First-principles data

Within r2SCAN with HSE06 band edges, the point defect C_Y in cubic Y2O3 in Ia-3 (site 24d at 0.28 0 0.25) is found to have a PL band width W(300 K) for hole capture by the -2 state of 0.83 eV. Within r2SCAN with HSE06 band edges, the point defect Co_Ca in rock-salt CaO in Fm-3m is found to have an emission bandwidth at 300 K for electron capture by a center of charge +1 of 0.71 eV. The point defect Sn_Bi in α-Bi2O3 (site 4e at 0.02 0.18 0.36) was studied in r2SCAN with HSE06 band edges, where its PL band width W(300 K) for hole capture by the -1 state equals 0.55 eV. Within r2SCAN with HSE06 band edges, the point defect Vac_O in MgSeO4 in Pnma (site 4c at 0.12 0.25 0.79) (remark: further charges may be stable) is found to have an emission bandwidth at 300 K for electron capture by a center of charge +1 of 0.68 eV.